First-principles data

Formula, System, Functional, Remark, Lattice constant a [Å], Lattice constant b [Å], Lattice constant c [Å], Volume per formula unit [Å³]
anatase TiO2 with 1 Ti replaced by Zn plus 1 Zn interstitial per 16 f.u., "stress-free Pmm2 phase, lowest-energy configuration sampled, parent anatase axes ordered a ≤ b", r2SCAN+rVV10, not checked against measurements; functionals give different space groups, 3.797, 3.828, 9.505, 34.54